First-principles data

[HISS] Pt5Ag3 [C2/m]: DOS near E_F (about ±0.4 eV) = 0.547 states/eV per atom
[WC] Sc6AlGaO2 [Fmmm]: DOS near E_F (about ±0.4 eV) = 0.592 states/eV per atom
[HISS] AgBiSb2Te4 [I4/mmm]: DOS near E_F (about ±0.4 eV) = 0.374 states/eV per atom
[r²SCAN-L] ZrTa4C5 [I4/mmm]: DOS near E_F (about ±0.4 eV) = 0.300 states/eV per atom